Relaxed structures from a DFT study of HCO adsorbed on Mo(321) precovered with 5.4 I per nm²

They can include metastable forms and reference structures, such as a clean host or a free molecule. Learned potentials proposed many of the starting structures, and made any amorphous part.

A slab (CHI6Mo66O), relaxed in rev-vdW-DF2 with the first 30 atoms held:
75
Lattice="9.9571 0 0 -1.9914 11.1768 0 0 0 25" pbc="T T F"
Mo 0 0 6
Mo 7.966 1.863 6
Mo 5.974 3.726 6
Mo 3.983 5.588 6
Mo 1.991 7.451 6
Mo 0 9.314 6
Mo 2.987 0.532 6.841
Mo 0.996 2.395 6.841
Mo 8.961 4.258 6.841
Mo 6.97 6.121 6.841
Mo 4.978 7.983 6.841
Mo 2.987 9.846 6.841
Mo 5.974 1.065 7.683
Mo 3.983 2.927 7.683
Mo 1.991 4.79 7.683
Mo 0 6.653 7.683
Mo 7.966 8.516 7.683
Mo 5.974 10.379 7.683
Mo 8.961 1.597 8.525
Mo 6.97 3.46 8.525
Mo 4.978 5.322 8.525
Mo 2.987 7.185 8.525
Mo 0.996 9.048 8.525
Mo -0.996 10.911 8.525
Mo 3.983 0.266 9.366
Mo 1.991 2.129 9.366
Mo 0 3.992 9.366
Mo 7.966 5.854 9.366
Mo 5.974 7.717 9.366
Mo 3.983 9.58 9.366
Mo 6.99 0.789 10.201
Mo 5.002 2.662 10.219
Mo 2.998 4.52 10.188
Mo 1.003 6.384 10.236
Mo -0.971 8.244 10.207
Mo 6.998 10.114 10.209
Mo 2.03 8.768 11.045
Mo 0.054 1.329 11.057
Mo 8.014 3.193 11.09
Mo 6 5.021 11.058
Mo 4.02 6.886 11.055
Mo 0.057 10.626 11.061
Mo 3.024 1.855 11.871
Mo 1.032 3.723 11.916
Mo -0.992 5.597 11.91
Mo 6.988 7.414 11.889
Mo 5.009 9.296 11.892
Mo 3.034 11.156 11.895
Mo 8 0.479 12.744
Mo 2.006 6.077 12.727
Mo 8.013 9.822 12.668
Mo 6.048 2.355 12.756
Mo 3.984 4.252 12.776
Mo 0.037 7.957 12.782
Mo 1.036 1.082 13.489
Mo 9.013 2.975 13.523
Mo 4.994 6.669 13.481
Mo 3.016 8.562 13.464
Mo 0.983 10.384 13.495
Mo 6.879 4.752 13.62
Mo 6.027 9.032 14.245
Mo 4.107 1.612 14.25
Mo 1.963 3.493 14.302
Mo 7.918 7.31 14.282
Mo 3.939 10.876 14.337
Mo -0.04 5.202 14.366
C 5.534 3.279 14.72
O 4.131 3.68 14.886
I 8.902 0.829 15.499
I 0.005 8.772 15.638
H 5.933 3.087 15.727
I 4.188 7.732 16.015
I 7.69 5.433 16.316
I 1.469 4.674 16.745
I 4.798 0.471 16.789

A slab (CHI6Mo66O), relaxed in rev-vdW-DF2 with the first 30 atoms held:
75
Lattice="9.9571 0 0 -1.9914 11.1768 0 0 0 25" pbc="T T F"
Mo 0 0 6
Mo 7.966 1.863 6
Mo 5.974 3.726 6
Mo 3.983 5.588 6
Mo 1.991 7.451 6
Mo 0 9.314 6
Mo 2.987 0.532 6.841
Mo 0.996 2.395 6.841
Mo 8.961 4.258 6.841
Mo 6.97 6.121 6.841
Mo 4.978 7.983 6.841
Mo 2.987 9.846 6.841
Mo 5.974 1.065 7.683
Mo 3.983 2.927 7.683
Mo 1.991 4.79 7.683
Mo 0 6.653 7.683
Mo 7.966 8.516 7.683
Mo 5.974 10.379 7.683
Mo 8.961 1.597 8.525
Mo 6.97 3.46 8.525
Mo 4.978 5.322 8.525
Mo 2.987 7.185 8.525
Mo 0.996 9.048 8.525
Mo -0.996 10.911 8.525
Mo 3.983 0.266 9.366
Mo 1.991 2.129 9.366
Mo 0 3.992 9.366
Mo 7.966 5.854 9.366
Mo 5.974 7.717 9.366
Mo 3.983 9.58 9.366
Mo 6.992 0.792 10.209
Mo 5 2.655 10.207
Mo 2.989 4.525 10.182
Mo 1.002 6.39 10.226
Mo -0.973 8.243 10.214
Mo 6.998 10.111 10.221
Mo 5.988 5.049 11.012
Mo 2.021 8.775 11.04
Mo 0.04 1.332 11.064
Mo 8.006 3.188 11.095
Mo 4.022 6.895 11.072
Mo 0.05 10.629 11.059
Mo 3.015 1.855 11.841
Mo 1.024 3.709 11.901
Mo -0.973 5.591 11.908
Mo 6.981 7.399 11.898
Mo 5.008 9.295 11.897
Mo 3.035 11.166 11.902
Mo 5.996 2.329 12.737
Mo 3.988 4.211 12.689
Mo 2.031 6.086 12.721
Mo 8.028 9.799 12.683
Mo 7.979 0.494 12.764
Mo 0.039 7.931 12.812
Mo 1.012 1.123 13.481
Mo 6.85 4.739 13.527
Mo 3.006 8.562 13.452
Mo 0.997 10.437 13.496
Mo 9.003 3.05 13.587
Mo 4.97 6.695 13.577
Mo 6.072 9.011 14.229
Mo 4.018 1.555 14.287
Mo 2.055 3.445 14.318
Mo 7.931 7.209 14.301
Mo 0.139 5.225 14.374
Mo 3.949 10.901 14.361
C 8.091 4.491 15.257
I 8.959 0.753 15.496
I 4.786 4.544 15.46
I -0.013 8.87 15.644
O 8.541 5.765 15.697
H 7.945 3.834 16.131
I 4.078 8.34 16.122
I 4.943 0.852 16.804
I 1.321 4.333 16.852

A slab (CHI6Mo66O), relaxed in rev-vdW-DF2 with the first 30 atoms held:
75
Lattice="9.9571 0 0 -1.9914 11.1768 0 0 0 25" pbc="T T F"
Mo 0 0 6
Mo 7.966 1.863 6
Mo 5.974 3.726 6
Mo 3.983 5.588 6
Mo 1.991 7.451 6
Mo 0 9.314 6
Mo 2.987 0.532 6.841
Mo 0.996 2.395 6.841
Mo 8.961 4.258 6.841
Mo 6.97 6.121 6.841
Mo 4.978 7.983 6.841
Mo 2.987 9.846 6.841
Mo 5.974 1.065 7.683
Mo 3.983 2.927 7.683
Mo 1.991 4.79 7.683
Mo 0 6.653 7.683
Mo 7.966 8.516 7.683
Mo 5.974 10.379 7.683
Mo 8.961 1.597 8.525
Mo 6.97 3.46 8.525
Mo 4.978 5.322 8.525
Mo 2.987 7.185 8.525
Mo 0.996 9.048 8.525
Mo -0.996 10.911 8.525
Mo 3.983 0.266 9.366
Mo 1.991 2.129 9.366
Mo 0 3.992 9.366
Mo 7.966 5.854 9.366
Mo 5.974 7.717 9.366
Mo 3.983 9.58 9.366
Mo 6.996 0.808 10.208
Mo 4.996 2.661 10.208
Mo 2.992 4.529 10.186
Mo 0.997 6.392 10.225
Mo -0.981 8.246 10.222
Mo 6.991 10.113 10.223
Mo 5.993 5.05 11.008
Mo 0.039 1.321 11.075
Mo 8.007 3.193 11.092
Mo 4.014 6.912 11.053
Mo 2.023 8.767 11.066
Mo 0.039 10.622 11.069
Mo 3.016 1.864 11.832
Mo 5.008 9.321 11.833
Mo 1.036 3.701 11.896
Mo -0.97 5.59 11.905
Mo 6.99 7.415 11.914
Mo 3.022 11.154 11.896
Mo 5.983 2.335 12.723
Mo 4.011 4.21 12.713
Mo 2.038 6.059 12.715
Mo 7.992 0.486 12.769
Mo -0.005 7.913 12.824
Mo 7.976 9.766 12.751
Mo 1.028 1.081 13.496
Mo 6.849 4.748 13.532
Mo 4.965 6.785 13.484
Mo 2.985 8.537 13.498
Mo 0.994 10.491 13.492
Mo 9.007 3.092 13.591
Mo 4 1.587 14.293
Mo 2.085 3.411 14.301
Mo 5.976 9.042 14.322
Mo 4.014 10.835 14.275
Mo 0.15 5.251 14.377
Mo 7.896 7.143 14.364
C 8.085 4.453 15.25
I 9.025 0.985 15.5
I 4.77 4.823 15.471
I 0.99 8.551 15.53
O 8.587 5.708 15.714
H 7.893 3.814 16.128
I 5.116 0.777 16.706
I 1.323 4.263 16.834
I 6.878 8.308 16.804

A slab (CHI6Mo66O), relaxed in rev-vdW-DF2 with the first 30 atoms held:
75
Lattice="9.9571 0 0 -1.9914 11.1768 0 0 0 25" pbc="T T F"
Mo 0 0 6
Mo 7.966 1.863 6
Mo 5.974 3.726 6
Mo 3.983 5.588 6
Mo 1.991 7.451 6
Mo 0 9.314 6
Mo 2.987 0.532 6.841
Mo 0.996 2.395 6.841
Mo 8.961 4.258 6.841
Mo 6.97 6.121 6.841
Mo 4.978 7.983 6.841
Mo 2.987 9.846 6.841
Mo 5.974 1.065 7.683
Mo 3.983 2.927 7.683
Mo 1.991 4.79 7.683
Mo 0 6.653 7.683
Mo 7.966 8.516 7.683
Mo 5.974 10.379 7.683
Mo 8.961 1.597 8.525
Mo 6.97 3.46 8.525
Mo 4.978 5.322 8.525
Mo 2.987 7.185 8.525
Mo 0.996 9.048 8.525
Mo -0.996 10.911 8.525
Mo 3.983 0.266 9.366
Mo 1.991 2.129 9.366
Mo 0 3.992 9.366
Mo 7.966 5.854 9.366
Mo 5.974 7.717 9.366
Mo 3.983 9.58 9.366
Mo 6.988 0.789 10.203
Mo 5.002 2.673 10.212
Mo 2.999 4.531 10.215
Mo 1.008 6.391 10.212
Mo -0.972 8.246 10.225
Mo 6.997 10.094 10.239
Mo 6.013 5.042 11.035
Mo 4.013 6.886 11.037
Mo 0.039 10.63 11.047
Mo 0.036 1.322 11.06
Mo 8.023 3.168 11.078
Mo 2.03 8.768 11.07
Mo 4.99 0.01 11.842
Mo 3.027 1.852 11.863
Mo 1.014 3.725 11.916
Mo -0.957 5.561 11.883
Mo 6.97 7.438 11.947
Mo 4.974 9.303 11.917
Mo 7.951 0.484 12.737
Mo 5.998 2.362 12.729
Mo 7.95 9.773 12.747
Mo 4.027 4.217 12.754
Mo 2.065 6.104 12.771
Mo 0.026 7.932 12.755
Mo 1.02 1.074 13.432
Mo 3.033 8.582 13.44
Mo 6.985 4.726 13.473
Mo 5.039 6.642 13.51
Mo 0.968 10.438 13.476
Mo 8.979 2.916 13.595
Mo 3.97 1.551 14.275
Mo 2.106 3.463 14.304
Mo -0.109 5.298 14.267
Mo 3.876 10.948 14.298
Mo 7.95 7.134 14.367
Mo 5.814 9.144 14.497
I 9.124 0.484 15.445
C 5.823 7.102 15.421
I -0.05 8.89 15.58
I 2.243 5.955 15.678
O 6.824 7.878 15.944
I 8.01 4.184 16.12
H 5.28 6.53 16.2
I 3.015 2.22 16.761
I 4.069 9.8 16.794
